Calculated properties

Measurements on HfO2 (phase not stated) find an electron affinity of 2.7 eV. When a (100)-oriented HfO$_2$ surface (space group P4$_2$/nmc) (7.1-Å-thick slab) is calculated with DFT (PBE), the CBM depth below vacuum is 2.22 eV.

When the neutral Sn vacancy (next to 2 S and 4 Se) in a sheet of SnSSe (periodic cell with 27 atoms) is calculated with hybrid DFT (HSE06) (remark: doubtful), the CBM depth below vacuum is 4.85 eV.

We ran DFT (PBE) on the (100) surface of Ga2InPAs2 (space group I-4m2) (6.1 Å film) and found that its CBM depth below vacuum is 4.81 eV.

When a (010)-oriented TaVO$_5$ surface (space group P2$_1$/m) (7.5-Å-thick slab) is calculated with DFT (r2SCAN), the CBM depth below vacuum is 4.95 eV.